First-principles data

compound; symmetry; theory; remark; energy of formation [eV per atom]; experiment
cubic Au2CuSn; Fm-3m; r²SCAN+rVV10; -; 0.0; -
trigonal Ga3Al3P4As2; P3m1; r2SCAN meta-GGA; -; -0.6; -
Sn5Ge4Si; Cm; TPSS; doubtful: it includes the strain energy of another functional's geometry; 0.0; -
tetragonal CuSnBi2; I-42d; DFT (PBEsol); -; 0.2; -
K2GaH5; P4/mmm; DFT-LDA; -; -0.2; -
BaSiN2; I-42d; r2SCAN meta-GGA; -; -1.3; -
HfZr2SiC4; P3m1; r²SCAN-L; -; -0.3; -
tetragonal LaPd6Bi; P4/mmm; HSE06 hybrid DFT; doubtful: it includes the strain energy of another functional's geometry; -0.7; -
Ta2Nb3Hg; Cmmm; OFR2; -; 0.1; -
trigonal HfZr3Sn2As2; P3m1; optB88-vdW; doubtful: it includes the strain energy of another functional's geometry; -0.7; -
Zr4CrN5; R-3m; r2SCAN meta-GGA; -; -1.7; -
tetragonal LaTa2Ge2; I4/mmm; r2SCAN meta-GGA; -; -0.6; -
rhombohedral YAlCO; R-3m; r2SCAN meta-GGA; -; -1.9; -
Hf3PtS8; P-3m1; r²SCAN+D3(BJ); -; -1.5; -
tetragonal Sn3Si; I-42d; MACE-MPA-0 (machine-learned potential); -; 0.2; -
hexagonal CsCuSe; P6_3/mmc; HSE06 hybrid DFT; -; -0.8; -
trigonal Sn3Pb2Si3; P3m1; AM05; -; 0.3; -
cubic BeCu3Te4; P-43m; SevenNet-0 (machine-learned potential); -; -0.1; -
tetragonal Lu4SiSe3; I4/mmm; HSE06 hybrid DFT; doubtful: it includes the strain energy of another functional's geometry; -1.6; -
Ba2Mg4NiPt; Pm; DFT (PBEsol); -; -0.3; -
tetragonal VTaGe; I4/mmm; SCAN+rVV10; doubtful: it includes the strain energy of another functional's geometry; -0.2; -
triclinic C12H10As2Te2; P1; DFT-LDA; doubtful: it includes the strain energy of another functional's geometry; 0.3; -
orthorhombic Mn5In; Cmmm; DFT (PBEsol); -; 0.1; -
tetragonal dizirconium silicide; I4/mmm; SevenNet-l3i5 (machine-learned potential); -; -0.7; Zr2Si (CuAl2 type, I4/mcm): formation enthalpy -50 kcal/mol (298 K)
trigonal TiRe2S4Se2; P3m1; vdW-DF3-opt2; doubtful: it includes the strain energy of another functional's geometry; -0.6; -
orthorhombic YAl; Cmcm; HSE06 hybrid DFT; doubtful: it relaxed to a cell whose proportions differ from the given one's by over 8%; -0.5; -
rhombohedral SnGe12Si; R3m; r2SCAN meta-GGA; -; 0.0; -
CsSr2BiO5; Immm; r2SCAN meta-GGA; -; -2.1; -
monoclinic NbMo2Te6; C2/m; HSE06 hybrid DFT; doubtful: it includes the strain energy of another functional's geometry; -0.3; -
orthorhombic Ge2SnSiO8; Imm2; DFT (PBEsol); -; -1.9; -
tetragonal CoPt3; P4/nmm; MS0; doubtful: it includes the strain energy of another functional's geometry; -0.1; -
La5SeP4; R-3m; r2SCAN meta-GGA; -; -2.0; -